Task: estimate the LAK on r2SCAN geometries result for an O atom (bonded to 1 In, 1 Ga and 1 Zn at 1.79 to 2.07 Å) in amorphous InGaZnO4 (a-InGaZnO4) (defect-free, quenched sample 1) (remark: such values missed their lab check; a learned potential made the glass).
Answer: ¹⁷O QCC (C_Q) 4.84 MHz